DFT results

1. 4H-SiC, interstitial Co atom, 4H polytype, charge 0, spin 1/2, about Cs symmetry, nucleus: C with 4 Si at 1.84 to 1.97 Å and 1 Co at 2.03 Å, 2.03 Å from the atom with the most spin: DD-PBE0 on HSE06 geometries (remark: this charge is never the stable one) ¹³C Fermi contact term a 3.56 MHz, dipolar part of the ¹³C hyperfine interaction, (A∥ − A_iso)/2 -2.16 MHz, atomic spin population (Voronoi partitioning) 0.018 electrons